First-principles data

Within RPBE on rescaled r2SCAN geometries, a single F atom inserted into amorphous Ta<sub>75</sub>Si<sub>25</sub> (before zero-point correction, for one supercell, atom in its lowest-energy position 2.18 Å, 2.18 Å, 2.23 Å and 2.25 Å from four nearby Ta atoms) (remark: not checked against measurements; a learned potential made the glass) is found to have a solution energy E<sub>sol</sub> at the lowest-energy site (per atom, referenced to F<sub>2</sub> gas) of -1.73 eV.

The Ta–Ga complex (Ta<sub>Zr</sub>–Ga<sub>Zr</sub>) in monoclinic zirconium(IV) oxide (charge -1, spin 1/2, about C1 symmetry, nucleus: O with 1 Ta at 2.03 Å and 2 Zr at 2.09 to 2.12 Å, 2.03 Å from the atom with the most spin) was studied in r2SCAN on HSE06 geometries (remark: in a test radical the isotropic part was over 25% off the all-electron value), where its isotropic part of the ¹⁷O hyperfine tensor equals 0.47 MHz and its electron–nuclear dipolar coupling constant T for ¹⁷O (A∥ = A<sub>iso</sub> + 2T) equals -3.85 MHz.

Within rev-vdW-DF2 with HSE06 band edges, Gd replacing Ge in ordered GeSe<sub>0.75</sub>S<sub>0.25</sub> (P-1) (ordered alloy, Wyckoff site 2i with 1 S and 2 Se neighbors at an average distance of 2.53 Å, chemical potentials of the pure elements) (remark: not converged with the cell's size; the guest's 4f shell is frozen; not checked against measurements) is found to have an energy of defect formation with the Fermi level at the gap centre of -3.22 eV and a q minimizing the formation energy E<sub>f</sub>(q) at E<sub>F</sub> = E<sub>g</sub>/2 above the VBM of 1 e.

Interstitial Co in zinc blende Si<sub>0.5</sub>Ge<sub>0.5</sub> (an ordered alloy, charge 0, spin 3/2, about Td symmetry, nucleus: Si with 4 Ge at 2.40 Å, 4.61 Å from the atom with the most spin, mean of 12 alike) was studied in PBEsol on HSE06 geometries (remark: not a gapped ground state in this method), where its site spin magnetisation (Voronoi-cell integration) equals 0.024 electrons.

Within HSE06 hybrid DFT, Hf on Al's site in theta-Al2O3 (C2/m) (charge 0, spin 1/2, on the Al site with 6 O at a mean 1.93 Å, about Cs symmetry, nucleus: O with 3 Al at 1.75 to 1.88 Å, 3.43 Å from the atom with the most spin) is found to have an oxygen-17 hyperfine interaction tensor eigenvalue closest to zero of -26.4 MHz, an oxygen-17 hyperfine interaction tensor eigenvalue with the middle absolute value of -26.5 MHz, a largest-magnitude principal value of the ¹⁷O hyperfine tensor of -34.5 MHz and a core-polarisation term of the isotropic ¹⁷O HFCC of 1.50 MHz.

Within HSE06 on r2SCAN geometries, As-site S in the core of the 90° As-core Shockley partial in aluminium arsenide (AlAs) (F-43m) (Burgers vector 1/6⟨112⟩, line along ⟨110⟩, glide plane (111), core structure: glide set, with the double-period reconstruction, one defect per 16.1 Å of line) (remark: the same calculation in r2SCAN missed its lab check in Si; includes the potential of a charged line, which depends on the cell) is found to have a segregation energy to the dislocation with E<sub>F</sub> at VBM + 0.77 eV, sign chosen so that positive means attraction of 0.29 eV and a segregation energy to the dislocation with E<sub>F</sub> at VBM + 1.45 eV, sign chosen so that positive means attraction of 2.22 eV.

Within ωB97M-V//ωB97X-D3(BJ), the gas-phase dissociation V(O)Et3⁻ → VEt3⁻ (rearranged) + O (remark: not checked against measurements) is found to have a reaction energy for dissociation at 0 K of 6.94 eV.

Within RPBE//r2SCAN+rVV10, the ligand transfer F* + CCl4 → Cl* + CFCl3, which hands Cl to a top Hf atom (originally bonded to 5 F and 1 O) on amorphous HfO<sub>2</sub> film surface carrying 6.7 fluorine atoms per nm² (1.19 nm² slab cell) (remark: not checked against measurements; one patch of a glass that a learned potential made; the surface is metastable, as it has a lower form) is found to have an adsorption energy of the reactant in the initial state, negative when bound of 0.37 eV, a reaction energy from the separated reactants to the separated products of 0.08 eV, a ΔE from separated reactants to adsorbed products, prior to desorption of 0.50 eV and a desorption energy (E<sub>des</sub>) of the gas-phase product of -0.41 eV.

N on O's site next to N on O's site in bixbyite In2O3 (Ia-3) (charge +2, spin 1, about C2 symmetry, nucleus: N with 1 N at 1.29 Å and 3 In at 2.25 to 2.47 Å, part of the defect and with the most spin, mean of 2 alike) was studied in DD-PBE0 on HSE06 geometries, where its ¹⁴N Fermi contact hyperfine constant equals 11.2 MHz, its ¹⁴N anisotropic hyperfine constant b (A∥ = a + 2b) equals -11.1 MHz, its ¹⁴N nuclear quadrupole coupling constant equals 0.79 MHz and its site spin magnetisation (Voronoi-cell integration) equals 0.833 electrons.

An As atom (bonded to 3 H, and to Cu of the surface) of intact adsorbed AsH3 on bare Cu(100) slab (surface coverage 0.99 nm⁻²) was studied in r2SCAN on r2SCAN+rVV10 geometries, where its Bader atomic charge q(As) in the electronic ground state equals 0.73 e, its Bader charge of As with the core hole (hole charge included) equals 0.46 e and its Bader electrons gained by the adsorbate upon core-hole creation (overestimates the charge transfer) equals 0.68.

Within r2SCAN+rVV10//rev-vdW-DF2, the dissociation of adsorbed Si<sub>2</sub>H<sub>6</sub> into adsorbed SiH<sub>3</sub>SiH<sub>2</sub> and H on Cl-covered, Si-terminated tetragonal WSi<sub>2</sub>(112) (8.0 Cl nm⁻²) (slab cell with a surface area of 1.24 nm²) (remark: not checked against measurements; the surface itself rearranges; the layer rearranges into a lower form than its reference; the layer rearranges into a higher form than its reference, and a lower one may exist; the layer has a lower arrangement that the search missed; may include a further rebuilding of the surface) is found to have a Δ<sub>r</sub>E for separately adsorbed species of 0.36 eV.

the transition state of the gas-phase abstraction SiCl4 + GeH3 → SiCl3 + GeH3Cl (doublet path) was studied in ωB97X-D3(BJ), where its absolute value of the imaginary frequency equals 383 cm^-1, its d(Si–Ge) of the additional bond between the reactants equals 4.75 Å, its Mayer bond order of the additional Si–Ge bond between the two reactants equals 0.14, its net charge of the first reactant fragment from Hirshfeld population analysis equals -0.14 e and its net spin population on the first reactant fragment equals 0.61.

Within DD-RSH-CAM, interstitial Cl in MgZnO2 (Pmc21) (an ordered alloy) (remark: the guest may have taken a host atom's site) is found to have a distance between Cl and its nearest neighbor Zn in the +1 charge state of 2.37 Å and a distance between Cl and its nearest neighbor Zn in the -1 charge state of 2.33 Å.

Al replacing Ti in anatase (titanium(IV) oxide) (μ<sub>tot</sub>(q = 0) = 1 μB, μ<sub>tot</sub>(q = -1) = 0 μB) was studied in r2SCAN meta-GGA (remark: the same atoms are lower as another defect; such energies were too low in their lab check), where its vertical transition energy for radiative electron capture, initial charge state 0 equals 1.24 eV.

Within PBEsol on rescaled r2SCAN geometries, Br<sub>i</sub> diffusion in iridium monosilicide (IrSi) (Pnma) (at the energy minimum Br displaces one Si atom and sits on its lattice site) (remark: not checked against measurements; the lowest interstitial has a host atom off its site, which may take a high barrier to reach; the small cell strains the interstitial, raising its energy; the small cell strains the saddle, raising its energy) is found to have a classical migration barrier in the [010] direction (no zero-point correction) of 1.32 eV and an activation energy for migration parallel to [010] including r2SCAN zero-point energy of 1.32 eV.

The vacancy–vacancy complex (V<sub>O</sub>–V<sub>O</sub>) in zircon-type ZrSiO<sub>4</sub> (charge -3, spin 1/2, about C1 symmetry, nucleus: O with 1 Si at 1.71 Å and 2 Zr at 2.12 to 2.20 Å, 3.9 Å from the atom with the most spin) was studied in HSE06 hybrid DFT, where its oxygen-17 hyperfine interaction tensor eigenvalue closest to zero equals 4.19 MHz, its oxygen-17 hyperfine interaction tensor eigenvalue with the middle absolute value equals 7.47 MHz, its largest-magnitude principal value of the ¹⁷O hyperfine tensor equals 8.49 MHz and its core-polarisation term of the isotropic ¹⁷O HFCC equals -0.63 MHz.